With r2SCAN+rVV10 shifted to the HSE06 gap, we obtain for Rb2TcI5Br in I4mm a RI (long-wavelength limit) of 2.28, an electronic dielectric constant of 5.21, a refractive index at a wavelength of 589 nm of 2.84, an optical anisotropy Δn in the long-wavelength limit of 0.073, a double refraction for 589 nm light of 0.196 and a photon energy hν at the 1 per micron onset of direct absorption of 2.04 eV.
Calculations on TlIn2Br3 in P2_1/m with r2SCAN+rVV10 shifted to the HSE06 gap yield a RI (long-wavelength limit) of 2.55, an electronic dielectric constant of 6.51, a refractive index at a wavelength of 589 nm of 2.89, an optical anisotropy Δn in the long-wavelength limit of 0.149, a double refraction for 589 nm light of 0.310 and a photon energy hν at the 1 per micron onset of direct absorption of 2.29 eV.
With r2SCAN+rVV10 shifted to the HSE06 gap, we obtain for Cu2ReCl6 in R-3 a RI (long-wavelength limit) of 2.30, an electronic dielectric constant of 5.27, a refractive index at a wavelength of 589 nm of 2.75, an optical anisotropy Δn in the long-wavelength limit of 0.285, a double refraction for 589 nm light of 0.596 and a photon energy hν at the 1 per micron onset of direct absorption of 2.30 eV.
Calculations on PbTaF7 in P2_1/m with r2SCAN shifted to the HSE06 gap+SOC yield a RI (long-wavelength limit) of 1.70, an electronic dielectric constant of 2.88, a refractive index at a wavelength of 589 nm of 1.72, an optical anisotropy Δn in the long-wavelength limit of 0.014, a double refraction for 589 nm light of 0.015 and an Abbe coefficient of 50.
With r2SCAN+U shifted to the HSE06 gap, we obtain for Li2NiSiO4 in Pc a RI (long-wavelength limit) of 1.69, an electronic dielectric constant of 2.84, a refractive index at a wavelength of 589 nm of 1.71, an optical anisotropy Δn in the long-wavelength limit of 0.021, a double refraction for 589 nm light of 0.024 and an Abbe coefficient of 46.
Calculations on SrAcScO4 in I4mm with r2SCAN shifted to the HSE06 gap yield a RI (long-wavelength limit) of 1.97, an electronic dielectric constant of 3.90, a refractive index at a wavelength of 589 nm of 2.01, an optical anisotropy Δn in the long-wavelength limit of 0.007, a double refraction for 589 nm light of 0.006 and an Abbe coefficient of 40.
With r2SCAN+rVV10 shifted to the HSE06 gap, we obtain for Sb2OF8 in C2/m a RI (long-wavelength limit) of 1.48, an electronic dielectric constant of 2.19, a refractive index at a wavelength of 589 nm of 1.50, an optical anisotropy Δn in the long-wavelength limit of 0.020, a double refraction for 589 nm light of 0.021 and an Abbe coefficient of 45.
With r2SCAN+U shifted to the HSE06 gap, we obtain for Mg2SnVO6 in P1 a RI (long-wavelength limit) of 2.02, an electronic dielectric constant of 4.08, a refractive index at a wavelength of 589 nm of 2.09, an optical anisotropy Δn in the long-wavelength limit of 0.091, a double refraction for 589 nm light of 0.100 and an Abbe coefficient of 17.